fcc cobalt(100)/cubic barium magnesium tungstate (100)
functional: r2SCAN+rVV10
remark: this method failed a lab check: work of separation
work of separation: 1.89 J/m²

junction between Al0.1875Ga0.8125As0.75P0.25 and Ga0.9375Al0.0625As on a (001) GaAs substrate
functional: HSE06+SOC
electron barrier from the first layer into the second: -0.215 eV
hole barrier from the first layer into the second: -0.143 eV
theoretical first layer's gap: 1.73 eV
theoretical second layer's gap: 1.37 eV

R-3m RbNdO2(10-14) on F-43m GaAs(110)
functional: r2SCAN+rVV10
work of separation: 0.574 J/m²
shortest distance across: 1.83 Å
interface dipole: -2.06 eV

fcc nickel(111)/1T-PtTe2(0001)
functional: r2SCAN+rVV10
work of separation: 1.82 J/m²
shortest distance across: 2.58 Å
contact potential: 0.715 eV

hexagonal rhenium(0001)/rhombohedral CaMgC2O6(10-11)
functional: r2SCAN+rVV10
shortest distance across: 2.21 Å
interface dipole: 2.05 eV

orthorhombic CaNb2O4(100)/tetragonal strontium disulfide (001) stack, coincidence cell 2
functional: r2SCAN+rVV10 with HSE06 band edges
valence offset (film less substrate): 1.09 eV
conduction offset (film less substrate): 0.804 eV

tetragonal iron platinum (001)/cubic copper tantalum sulfide (100)
functional: r2SCAN+rVV10
shortest distance across: 2.36 Å
interface dipole: -0.396 eV

junction between GaP0.3125As0.6875 and In0.1875Al0.8125As0.25P0.75 on a (001) GaAs substrate
functional: HSE06+SOC
electron barrier from the first layer into the second: -0.232 eV
hole barrier from the first layer into the second: 0.673 eV
theoretical first layer's gap: 1.55 eV
theoretical second layer's gap: 1.99 eV

D0a TaNi3(001)/tetragonal lanthanum copper oxyselenide (101)
functional: r2SCAN+rVV10
remark: this method failed a lab check: work of separation
work of separation: 1.81 J/m²

antifluorite dirhodium phosphide (111)/orthorhombic SrGa2Te4(110), coincidence cell 2
functional: r2SCAN+rVV10
remark: this method failed a lab check: work of separation
work of separation: 1.30 J/m²

tetragonal barium peroxide (001)/cubic copper niobium selenide (100) stack
functional: r2SCAN+rVV10 with HSE06 band edges
valence offset (film less substrate): -0.798 eV
conduction offset (film less substrate): 0.910 eV

YMnC2 in Cmcm
functional: r²SCAN
formation energy: -0.35 eV per atom

hexagonal palladium monotelluride (10-10)/tetragonal barium peroxide (110)
functional: r2SCAN+rVV10
remark: this method failed a lab check: work of separation
work of separation: 0.446 J/m²

tetragonal HfSiS(001)/tetragonal Si3Ge(110) [diamond structure (100)] interface
functional: r2SCAN+rVV10 with HSE06 band edges
remark: this method failed a lab check: a barrier's change between two metals on one substrate
electron barrier: 0.674 eV
hole barrier: 0.151 eV

fcc rhodium(110)/orthorhombic zinc silicon nitride (010) interface
functional: r2SCAN+rVV10 with HSE06 band edges
remark: this method failed a lab check: a barrier's change between two metals on one substrate
electron barrier: 2.63 eV
hole barrier: 2.25 eV

junction between β-Ga1.25Al0.75O3 and β-Ga2O3 on a (010) β-Ga1.25Al0.75O3 substrate
functional: a dielectric-dependent hybrid+SOC
remark: this method failed a lab check: barrier for holes
hole barrier from the first layer into the second: 0.0316 eV